Simulation summary

Crystal & Symmetry & Case & Theory & Remark & Result \\
\hline
triclinic Ag2BaSSiTe3 & P1 & neutral sulfur-on-tellurium antisite defect (S_Te) (site 2 of 3), 32-atom simulation cell, with respect to the elemental phases & LDA & doubtful: it includes the strain energy of another functional's geometry & ΔE_f -0.74 eV \\
cubic CdF6NiRb2 & Fm-3m & - & B1WC & not the ground state & magnetic moment per atom 0.20 μB/atom \\